{"compound": "Nb₃Ge₂", "space_group": "P4/mbm", "method": "DFT (r2SCAN)", "electronic DOS in a window of about ±0.2 eV centered on the Fermi energy [states/eV per atom]": 0.557}
{"compound": "Tb2O2Te", "space_group": "I4/mmm", "system": "(101) surface, 3.7 Å film", "method": "HSE03", "remark": "doubtful: this k-mesh is coarse for a metal", "ionization potential (IP) [eV]": 3.72}
{"compound": "HfTi2NbN4", "space_group": "Cmmm", "system": "Se substituting for N (next to 2 Hf, 2 Nb and 2 Ti), 1 in 16", "method": "hybrid DFT (HSE06)", "electronic DOS in a window of about ±0.4 eV centered on the Fermi energy [states/eV per atom]": 0.250}
{"compound": "Ga3NP2", "space_group": "Imm2", "system": "(010) surface, 10.9 Å film", "method": "GW (G0W0@r²SCAN)", "theoretical Eg (direct) [eV]": 1.648}
{"compound": "anatase-type TaNO", "system": "(110)-oriented surface, film 9.7 angstroms in thickness", "method": "SevenNet-l3i5 (machine-learned potential)", "surface energy σ [J/m^2]": 1.61}
{"compound": "ordered Mg₀.₅Zn₀.₅La", "space_group": "P4/mmm", "system": "substitutional Y on the La site (YLa), on 1 of 16 sublattice sites", "method": "HSE12s", "electronic DOS in a window of about ±0.4 eV centered on the Fermi energy [states/eV per atom]": 0.834}
{"compound": "ordered Hf₀.₅Ti₀.₅Ag", "space_group": "P4mm", "system": "(110)-oriented surface, film 9.4 angstroms in thickness", "method": "DFT (r2SCAN)", "surface energy σ [J/m^2]": 1.73}
{"compound": "Rb₂KInF₆", "space_group": "I4/m", "system": "substitutional Sc on the In site (ScIn), on 1 of 4 sublattice sites", "method": "PBE0", "theoretical widest gap in the density of states around EF [eV]": 8.489, "theoretical HOMO-LUMO gap [eV]": 8.489}
{"compound": "ordered Sn₀.₅Ge₀.₅Bi₂Te₄", "space_group": "P2/m", "system": "atomically thin sheet, layer count 2", "method": "r²SCAN+rVV10", "hole effective mass (harmonic mean over directions) [m_0]": 0.985}
{"compound": "Ag6Cu", "space_group": "R-3", "system": "(11-20) surface, 11.2 Å film", "method": "r²SCAN+rVV10", "electronic DOS in a window of about ±0.2 eV centered on the Fermi energy [states/eV per atom]": 0.295}
{"compound": "IrIn₂", "space_group": "Fm3̄m", "method": "hybrid DFT (HSE06)", "theoretical band gap Eg [eV]": 0.00}
{"compound": "Cs4SSe", "space_group": "R-3m", "system": "P substituting for S, 1 in 4", "method": "DFT (r2SCAN)", "remark": "doubtful", "largest local spin magnetic moment μ_spin [Bohr magnetons]": 0.768}